According to r2SCAN meta-GGA, a neutral vacancy on the silver sublattice (V(Ag)) in PdAg₂O₂ (space group No. 12) (periodic cell with 35 atoms) has a largest shift of a host atom of 0.191 Å.

According to DFT (PBEsol), a neutral interstitial lithium atom (Liᵢ) in V₅O₁₂ (space group No. 1) (periodic cell with 34 atoms) (remark: doubtful: the moment doesn't fit the electron count, so bands are partly filled on this k-mesh) has a net spin moment of the cell of 2.778 μB and a largest spin moment on one atom of 0.443 μB.